Q: What does r²SCAN+rVV10 give for Ir2Si in Fm-3m, cubic?
A: The density of states within about 0.2 eV of the Fermi level is 0.773 states/eV per atom and the mean Fermi velocity is 6.862 10⁵ m/s.

Q: What does r²SCAN give for PtGe2 in Pnnm, orthorhombic (biaxially strained by +2% in the (001) plane, cell otherwise fixed)?
A: The density of states within about 0.2 eV of the Fermi level is 0.367 states/eV per atom, the energy relative to the unstrained cell is 15.16 meV/atom and the mean in-plane stress, positive in tension is 6.507 GPa.

Task: estimate the HSE06 result for LaMg in Imma.
Answer: density of states within about 0.2 eV of the Fermi level 0.682 states/eV per atom and mean Fermi velocity 4.118 10⁵ m/s

Task: estimate the r²SCAN result for CaRhGe3 in I4mm, tetragonal.
Answer: density of states within about 0.2 eV of the Fermi level 0.337 states/eV per atom, Drude plasma energy (mean over directions) 4.349 eV, Drude plasma energy (in the basal plane) 4.035 eV, Drude plasma energy (along c) 4.917 eV, resistivity times mean free path, ρλ (mean over directions) 17.77 10⁻¹⁶ Ω m² and resistivity times mean free path, ρλ (in the basal plane) 20.93 10⁻¹⁶ Ω m²